First-principles data

1. triclinic CoCuRb2Br6 in No. 2: DFT-HSE06 computed VBM–CBM gap 1.52 eV
2. monoclinic CeLa2Na3S6 in No. 12: r2SCAN+rVV10 computed VBM–CBM gap 0.82 eV
3. K4HgNp3O12 in Im-3m: r2SCAN+U computed VBM–CBM gap 1.66 eV
4. trigonal Rb6OTe2 in No. 164: DFT-HSE06 computed VBM–CBM gap 2.53 eV
5. monoclinic C13H13CuN3O3 in No. 4: r2SCAN+rVV10 computed VBM–CBM gap 1.24 eV
6. hexagonal Cr5N6 in No. 193: DFT-HSE06 computed VBM–CBM gap 0.23 eV
7. monoclinic IrCoNb2Ge2 in No. 6: DFT-HSE06 computed VBM–CBM gap 1.42 eV
8. Ba3Ta2O7 in Cmmm: DFT-HSE06 computed VBM–CBM gap 0.00 eV
9. rhombohedral SnIn2PbCl6 in No. 146: DFT-HSE06 computed VBM–CBM gap 3.45 eV
10. K3NaP2O6F2 in P-3m1: DFT-HSE06 computed VBM–CBM gap 6.51 eV
11. monoclinic V2KBr6 in No. 12: r2SCAN+U+rVV10 computed VBM–CBM gap 0.00 eV
12. hexagonal Bi2AlHf6 in No. 189: DFT-r2SCAN computed VBM–CBM gap 0.00 eV